## wurtz-stannite CdAg2GeS4(010)
r2SCAN+rVV10 results
ionisation energy: 5.72 eV

## δ-Ni2Si
r2SCAN, for the best-conducting or the mean polarisation results
remark: above a zero of ε1 at 1.66 eV that is too damped to count
energy ħω_pl of the lowest plasma resonance (highest-conductivity or mean polarisation): 21.58 eV

## Y2SrSi3O10 (#2)
r2SCAN results
theoretical density: 4.11 g/cm^3
energy above the convex hull of competing phases: -5 meV per atom
E_coh: 6.72 eV atom⁻¹

## Zr8C2N3(310) (#12)
r2SCAN results
surface energy σ: 2.18 J/m2

## InHgCuTe3 (#8)
r2SCAN results
phonon mean-free-path at a normalised accumulated thermal conductivity of 0.5 at room temperature (Peierls–Boltzmann equation, r²SCAN): 87.1 nm
four-phonon contribution to the total scattering rate of heat-carrying phonons at room temperature (BTE, r2SCAN): 24.5 %

## Ti4HfN4(001) (#87)
r2SCAN results
vacuum work function: 2.80 eV

## CuCa2LiN2(001) (#136)
r2SCAN results
surface energy σ: 1.34 J/m2

## Ga3Co2Sr (#191)
r2SCAN results
computed band gap: 0.00 eV

## ordered Cd0.25Zn0.75Se (#215)
r2SCAN+rVV10 results
E_f: -0.79 eV atom⁻¹

## CrBaP2O7 (#2)
r2SCAN+U results
computed band gap: 2.84 eV

## CaF2 (Fm-3m), (111) surface
r2SCAN results
ionisation energy: 8.51 eV
measured: CaF2 (Fm-3m): ionisation energy = 11.96 eV (printed as work function, counted from valence band top)

## Mg12Y (#139)
r2SCAN results
width of the spectral range with hyperbolic behavior: 0.00 eV
chroma: 2
L* value: 92
CIE a*: 0.00
b*: -2
minimum principal-axis plasma energy ħω_p,min: 4.04 eV

## TaGaSr2O6 (#87)
r2SCAN results
computed band gap: 4.61 eV

## Pt2NiFe (#123)
r2SCAN results
theoretical density: 15.49 g/cm^3
energy above the convex hull of competing phases: -25 meV per atom
E_coh: 5.47 eV atom⁻¹
N(EF): 0.54 per eV per atom
measured: density = 15.39 g/cm³ (ferronickelplatinum, calculated from X-ray cell)

## ScCu3Se3 (#148)
Boltzmann equation in the hybrid HSE06 results
HSE06 average phonon linewidth-to-frequency ratio at room temperature: 10.8 %

## orthorhombic MgGeN2 (#33), temperature: 300, grain: 20, mass of: Ge, mass: 28.1
Boltzmann equation in r2SCAN, with Ge's mass set to 28.1 results
share of κ_lat due to interband phonon tunnelling at room temperature (r2SCAN, Boltzmann equation, mass substitution on one element): 0.48 %
four-phonon scattering fraction for heat-carrying modes at room temperature from the Boltzmann transport equation with r2SCAN and an altered atomic mass for one element: 2.2 %
mean free path above which phonons carry half of the heat at room temperature (Boltzmann transport equation, r²SCAN, altered mass for one element): 221.6 nm
κL along a at room temperature (BTE, r2SCAN, one element's mass modified): 76.49 W/m·K
b-axis lattice thermal conductivity at room temperature (BTE, r2SCAN) with the atomic mass of one element changed: 76.67 W/m·K
r²SCAN Boltzmann transport lattice thermal conductivity κ_lat along c at room temperature with an artificial mass for one element: 78.52 W/m·K

## AsN9 (#14)
r2SCAN results
shear modulus: 6 GPa
Young's modulus E: 14 GPa

## Sb4SiTe7 (#164)
r2SCAN+D4 results
theoretical density: 6.19 g/cm^3
energy above the convex hull of competing phases: 66 meV per atom

## Ga3Ca3Li(10-1) (#12)
r2SCAN results
vacuum work function: 2.57 eV

## WOs3 (P63/mmc)
r2SCAN results
V/N: 14.4 A^3/atom

## Al3Pt4Nd2 (#64)
phonons alone in r2SCAN, at 300 K results
electron λ_mfp (300 K, r2SCAN): 3.3 nm

## C6Te2F12 (#14)
r2SCAN results
V/N: 15.0 A^3/atom

## stannite HgCu2SiTe4 (#121)
r2SCAN, at 300 K with vibrations results
equilibrium volume at room temperature (r2SCAN + phonons): 28.30 A^3/atom

## ordered ZnTe0.2Se0.8 (#119)
r2SCAN+rVV10, harmonic results
square root of the one-axis MSD of tellurium atoms at 298 K from vdW-corrected r²SCAN: 0.0999 Å